DFT results

rock salt LaS (Fm$\bar{3}$m); PBE; density of states N(E) averaged over approximately E$_{F}$ ± 0.2 eV: 0.586 states/eV per atom; avg. Fermi velocity v$_{F}$: 6.799 10⁵ m/s; Drude plasma energy ħω_p averaged over directions: 5.689 eV; ρ$_{0λ}$ averaged over transport directions: 11.27 10⁻¹⁶ Ω m²
AlZn (Cm), +0.5% biaxial strain in the (001) plane; PBEsol; density of states N(E) averaged over approximately E$_{F}$ ± 0.2 eV: 0.309 states/eV per atom